Simulation summary

Calculations on polar orthorhombic (Pca2_1) ZrO₂, Si on 6.25% of cation sites, uncompensated O vacancies on 1.56% of O sites (stress-free, one SQS (Zr₃₀Si₂O₆₃), homogeneous switching, polar layers become spacers and spacers become polar) with r2SCAN meta-GGA (remark: not checked against measurements) yield a ferroelectric switching barrier of 30.1 meV per formula unit, an energy of the polarization-reversed state with respect to the starting state, for a fixed dopant arrangement of 23.9 meV per formula unit and a spontaneous polarisation along c, taken as half the switched charge of 39.7 μC/cm².
Calculations on the gas-phase dissociative ionization e⁻ + Ru(MeCp)H → Ru(MeCp) + H⁺ + 2 e⁻ with B2GP-PLYP-D3(BJ)//ωB97X-D3(BJ) (remark: not checked against measurements) yield a 0 K thermochemical threshold energy of 16.78 eV.
Calculations on zinc-blende-type GaN alloyed with Sr and Ti at cation fractions of 8.33% and 8.33%, respectively (zero pressure, one Ga₄₀Sr₄Ti₄N₄₈ SQS) with DFT (PBEsol) (remark: not checked against measurements) yield a lattice parameter a of 4.585 Å.
Calculations on gaseous Rh(dmae) (name: (2-dimethylaminoethoxo)rhodium) with ωB97M-V//ωB97X-D3(BJ) (remark: a ground state's spin is unsure; spin-contaminated) yield a Rh 4d contribution to the orbital from which the electron is removed in vertical ionisation of 81 %, an O 2p contribution to the orbital from which the electron is removed in vertical ionisation of 5 %, a N 2p contribution to the orbital from which the electron is removed in vertical ionisation of 5 %, a Rh 5s contribution to the orbital from which the electron is removed in vertical ionisation of 4 % and a √⟨r²⟩ of the orbital emptied upon vertical ionization of 1.3 Å.
Calculations on an H atom (neighbours Zn at 1.70 Å (which has 4 O), Zn at 2.04 Å (4 O); nearest O at 2.28 and 2.31 Å) with the most spin in its sphere at interstitial H (charge 0; as H on metal; nearest metals Zn at 1.7 Å, Zn at 2.0 Å, In at 2.9 Å, In at 3.0 Å and In at 3.2 Å) in amorphous In-Ga-Zn oxide (In:Ga:Zn = 3:1:1) with r2SCAN meta-GGA (remark: a learned potential made the glass; the structure isn't a minimum in HSE06; this form is never the stable one in HSE06) yield an isotropic hyperfine constant A_iso of ¹H of 931 MHz, a smallest-magnitude principal value of the ¹H hyperfine tensor of 926 MHz, an intermediate-magnitude principal value of the ¹H hyperfine tensor of 931 MHz and a principal hyperfine parameter Aii of ¹H (largest in magnitude) of 935 MHz.
Calculations on Ti_2 on fully CH₃-terminated Si(111) (one CH₃ on each top Si atom) (most stable configuration found, no reaction with the surface) with HSE06+D3(BJ)//r2SCAN+rVV10 (remark: the same calculation in r2SCAN+rVV10 missed its lab check; an atom lies within the surface; may include a change of the surface itself; rests on an intact structure that is metastable against reacting with the surface; the program warned about an electronic state; the flat form isn't level) yield an energy gain per atom on clustering of isolated adatoms (positive if clustering is favorable) of -0.57 eV and an energy required to detach a single atom from the cluster onto the bare surface as an isolated adatom of -1.14 eV.
Calculations on a Ga atom (bonded to 5 O and 1 H; to 4 O without the defect; 2.14 Å from the defect) at interstitial H (charge -1; as H on metal; nearest metals In at 1.8 Å, Ga at 2.1 Å, Ga at 2.6 Å, Ga at 2.8 Å and Ga at 2.8 Å) in amorphous InGaZnO4 (cooled at 3 K/ps) with r2SCAN meta-GGA (remark: such values missed their lab check; a learned potential made the glass; usually not the lowest form at this charge; includes a lasting rearrangement of the glass) yield a C_Q (e²qQ/h) of ⁷¹Ga of 14.1 MHz and an electric field gradient asymmetry parameter of 0.33.
With HISS, we obtain for a Si dangling bond (backed by three C) near the interface of SiO2 on 4H-SiC(1-100) (0.3 Å into the 4H-SiC from interface 2, total charge 0, reaction: Si• + H2 → Si-H + H) (remark: one path at one site in one model; the end is hardly a minimum; the same calculation in HSE06 missed its lab check) a ΔEFS vs. DB⁰ + H₂(g) of 0.81 eV.
Calculations on the O₂ interstitial in amorphous Ga-Zn oxide with a cation ratio of Ga:Zn = 1:5 (site by a void, relaxed structure for q = 0: triplet O₂, r(O–Zn) = 2.38 Å at one end, no O–metal bond at the other) with HSE06 hybrid DFT (remark: a learned potential made the glass; not checked against measurements, and a related check on crystals missed; one site in one model; includes a lasting rearrangement of the glass) yield an E_CBM - E(0/2-) of 0.97 eV and an E_CBM - E(1-/2-) of 0.70 eV.
Calculations on the reaction Al(N(CH3)2)(Me-amd)* → Al(Me-amd)* + N(CH3)2* on Al-terminated RuAl(100) (Me-amd: N,N'-dimethylacetamidinate) with harmonic transition-state theory on r2SCAN+rVV10//rev-vdW-DF2 (remark: the same calculation in rev-vdW-DF2 missed its lab check on barriers) yield a base-10 logarithm of the forward reaction rate constant in s⁻¹ at 200 °C of 2.1, a base-10 logarithm of the forward reaction rate constant in s⁻¹ at 300 °C of 4.2, a base-10 logarithm of the forward reaction rate constant in s⁻¹ at 400 °C of 5.7 and a log₁₀(k_−1/s⁻¹), reverse step, per site with θ = 1 for each reacting adsorbate, T = 300 °C of 11.3.
Calculations on a silicon–hydrogen defect pair (Si(B)–Hᵢ) in BN (space group F4̄3m, No. 216) (charge 0, atom: Si with 1 H at 1.41 Å and 4 N at 1.71 to 1.76 Å, part of the defect) with r2SCAN ΔSCF (remark: such values missed their lab check; the frozen core may make Si's shifts 10 to 20% too large) yield a Si 2p core-level shift with respect to Si_B in the +1 charge state of -1.80 eV, an initial-state contribution to the Si 2p core-level shift relative to substitutional Si on the B site in charge state +1 of -1.57 eV and a core-hole screening contribution to the Si 2p binding-energy shift with respect to substitutional Si_B with charge +1 of -0.23 eV.
Calculations on the reaction [C2H3O2]* + MoO2Cl2 → Cl* + [C2H3O2]MoO2Cl* at a full inhibitor layer of acetic acid (bound by AcOH + OH* → C2H3O2* + H2O; 5.7 per nm²), less one molecule per cell, on wurtzite CoO(0001) with 5.7 bridging OH per nm² (a model of cobalt's native oxide) (1.40 nm² cell) with optB88-vdW//r2SCAN+rVV10 (remark: not checked against measurements; from a constrained structure, not a true saddle; this method nearly closes the oxide's gap) yield an apparent activation energy relative to the separated reactants of -0.36 eV and an energy barrier with respect to the adsorbed state of 1.51 eV.
With r2SCAN meta-GGA, we obtain for Ga-site vacancy at the core of an a-type threading edge dislocation in GaN (space group P6₃mc, No. 186) (Burgers vector 1/3⟨11-20⟩, line along [0001], glide plane (1-100), core structure: 5/7 ring, one defect per 10.4 Å of line) (remark: not checked against measurements) a core-site defect level (+1/0) above bulk Ev of 1.21 eV, a core-site defect level (0/-1) above bulk Ev of 1.83 eV, a +1/0 charge-state transition energy in the bulk crystal, away from the dislocation, referenced to the bulk valence band edge of 0.06 eV, a 0/-1 charge-state transition energy in the bulk crystal, away from the dislocation, referenced to the bulk valence band edge of 1.00 eV, a -1/-2 charge-state transition energy in the bulk crystal, away from the dislocation, referenced to the bulk valence band edge of 1.33 eV and a -2/-3 charge-state transition energy in the bulk crystal, away from the dislocation, referenced to the bulk valence band edge of 1.77 eV.
Calculations on the reaction Ni(dmap)2* → Ni(CH3N(CH3)CH2C(CH3)O)(dmap)* + H* on Al/Ni-terminated NiAl(110) (dmap: 1-dimethylamino-2-propoxide) with RPBE//rev-vdW-DF2 yield an activation energy from the adsorbed reactant of 1.71 eV and an ETS − E(gas-phase reactant) of 1.42 eV.
Calculations on intact adsorbed ZrCp(NMe2)3 on Ir(111)-(2×2)-O (θ = 1/4, fcc sites) (adsorbate coverage of 0.98 per nm²) with r2SCAN on r2SCAN+rVV10 geometries yield a work function with the adsorbate present of 4.15 eV.
Calculations on ZrSb (space group P213) (r2SCAN structure) with r2SCAN + SOC yield a resistivity–mean free path product, constant-λ approximation of 19.4 ×10⁻¹⁶ Ω m².
Calculations on the reaction O-H* + O-AlCl2* → (O)2AlCl* + HCl (later ligand exchange; following O-H* + AlCl3 → O-AlCl2* + HCl; the grafted Al is bonded to one O and one OH of the surface) on a-SiO₂ surface, OH coverage 4.1 nm⁻² (surface cell area 1.45 nm²) with RPBE//r2SCAN+rVV10 (remark: not checked against measurements; one patch of a glass that a learned potential made) yield a ΔEr at the best site identified, products at infinite separation of 1.29 eV.
With rev-vdW-DF2, we obtain for decomposition of adsorbed Al(CH₃)F₂ to adsorbed AlF₂ and adsorbed CH₃ on the Rh(211) surface (remark: this method missed its lab check) an activation energy from the adsorbed reactant of 0.00 eV and an ETS − E(gas-phase reactant) of -1.86 eV.
Calculations on Cl transfer from adsorbed SiClF₂ to the Ni/Si-terminated NiSi(010) surface (unit cell with b < a < c) to give SiF₂* and Cl* with harmonic transition-state theory on rev-vdW-DF2 (remark: this method missed its lab check on barriers) yield a base-10 logarithm of the forward reaction rate constant in s⁻¹ at 200 °C of 11.7, a base-10 logarithm of the forward reaction rate constant in s⁻¹ at 300 °C of 11.9, a base-10 logarithm of the forward reaction rate constant in s⁻¹ at 400 °C of 12.0 and a log₁₀(k_−1/s⁻¹), reverse step, per site with θ = 1 for each reacting adsorbate, T = 300 °C of 8.1.
Calculations on SiBr₃I on Si-terminated TaSi₂(101̄2) with rev-vdW-DF2 yield a nearest surface Ta distance from adsorbate I of 3.01 Å, a maximum Br-Si bond length within the adsorbate of 2.23 Å and a Si-I bond length of the adsorbed species of 2.58 Å.
With DFT (PBEsol), we obtain for the tetragonal P42/nmc phase of Hf₀.₅Zr₀.₅O₂ with Sn on 6.25% of the cation sublattice and charge-uncompensated vacancies on 1.56% of the O sublattice (zero pressure, one Hf₁₅Zr₁₅Sn₂O₆₃ SQS) (remark: the same calculation in r2SCAN+rVV10 missed its lab check) an energy above the polar orthorhombic phase (Pca2_1) of 35.9 meV per formula unit.
Calculations on L21 Pd₂ScAl with DFT (PBEsol) (remark: not checked against measurements; the lattice has imaginary phonons at 295 K in one or more functionals) yield a Fermi surface area (both spin channels included) of 31.8 Å⁻², a Fermi velocity averaged over the Fermi surface of 6.57 ×10⁵ m/s and a DOS at EF of 0.486 states/(eV atom).
With PBE0-D3(BJ)//ωB97X-D3(BJ), we obtain for the pre-reactive complex in the gas-phase reaction of TiF₄ with CH₃CH(CH₃)OH forming Ti(CH₃CH(CH₃)O)F₃ and HF (multiplicity: singlet) (remark: not checked against measurements) a H(298 K) − ΣH(free reactants, 298 K) of -59.6 kJ/mol.
Calculations on an O atom (in ClMoO2; bonded to Mo; accepting an H bond from O; one of 2 alike) of the adsorbed product of the step O-H* + MoO2Cl2 → O-MoO2Cl* + HCl on TiN(111), with a full layer of O in the places of the next N, and H on one O in three (coverage 1.08 per nm²) with r2SCAN ΔSCF on r2SCAN+rVV10 geometries (remark: its lab check passed, but had no case like this; an idealized termination; the product may have lower forms) yield an O 1s core-level binding energy (CLBE, Fermi-level reference, aligned to one measured peak) of 530.41 eV.
With r2SCAN meta-GGA, we obtain for an undercoordinated Si site (one dangling bond, three bonds to Si) occupied by N instead of Si near the interface between a film of Al₂O₃ and its Si(001) substrate (d = 0.6 Å into Si, interface 2: lower Si(001)/Al₂O₃) (remark: one site in one model; shallow levels aren't counted) a q for all EF within the Si band gap of 0.00 e.
Calculations on a substitutional antimony impurity (Sb(Ru)) in hcp Ru (space group P6₃/mmc, No. 194) with r2SCAN meta-GGA (remark: the same calculation in PBEsol missed its lab check) yield a defect relaxation volume of 5.9 Å^3, a slope of the defect formation energy versus biaxial strain in the (001) plane (tensile positive) of -130 meV/% and a strain derivative of the defect formation energy under uniaxial tension along [100] of -48 meV/%.
Calculations on the first transition state in the aqueous cleavage of the Si-O bond of Si(OH)2-O in the ring Si(OH)2O(Si(OH)2O)3 (a cluster model of SiO2) by HF2⁻ (3 further explicit waters, etchant at 1 mol/L, associative path; at this point: Si-F forms and H transfer) with B3LYP-D4/C-PCM yield a length of the Si–O bond to the leaving group of 1.625 Å, an imag. freq. (abs. value) of 193 1/cm, a length of the forming Si–F bond of 2.255 Å and a bond angle between the attacking and departing groups of 83 °.
With transition-state theory on ωB97M-V//r2SCAN+rVV10, we obtain for dichlorodimethylsilane adsorbed on a-Si₃N₄ surface bearing 4.3 NH₂ groups and 4.3 NH groups per nm² (surface cell area 1.16 nm², p = 10 Pa) (remark: not checked against measurements; one patch of a glass that a learned potential made; the slab has a lower form) a log10 of the equilibrium site occupancy (fraction of sites) by the intact molecule at 250 °C, neglecting reactions of -7.6.
With HISS, we obtain for O vacancy in the vicinity of the a-InGa₃Zn₂O₈/a-HfO₂ interface (site with 3 Hf and 1 Zn neighbors in amorphous HfO₂, 2.0 Å away from interface 1, electron chemical potential at the a-InGa₃Zn₂O₈ VBM, with respect to O₂ molecules) (remark: one site in one model; a charge may be bound only by the small cell; not checked against measurements) a formation energy (q = +1) of 1.38 eV.
With rev-vdW-DF2//r2SCAN+rVV10, we obtain for the reaction SrH* + F* + SiH4(g) → SrH2* + SiH3F(g) at a top Sr atom (originally bonded to 7 F) on SrF2(111) (1.29 nm² cell) (remark: not checked against measurements) an energy of reaction for ligand uptake of 1.35 eV.
With ωB97M-V/C-PCM//B3LYP-D4, we obtain for water-induced Si–Si bond scission in the SiH₂(OH)-SiH₂OH cluster model of silicon in aqueous solution (associative pathway in pure water, 3 extra explicit H2O) (remark: this method missed its lab check; in ωB97M-V/SMD it lies below a neighboring minimum, so is no barrier from that side) a first transition-state Gibbs energy referenced to infinitely separated reactants (silicon–oxygen bond formation and 2 hydrogen transfers, 25 °C) of 90.6 kJ/mol.
With r2SCAN+rVV10, we obtain for a vacuum-separated Hf₀.₅Zr₀.₅O₂ (110) slab containing 8 cation planes and constructed from the non-centrosymmetric orthorhombic structure (space group Pca2_1) (polarized along c, alternating planes of hafnium and zirconium, 3 oxygen per 37 Å² of each face exchanged one-to-one for NH) (remark: the same calculation in HSE06 missed its lab check; sensitive to the arrangement of H; the k-mesh can miss a band edge) a mean bulk-based ionization potential (IP) of the top and bottom surfaces of 6.17 eV.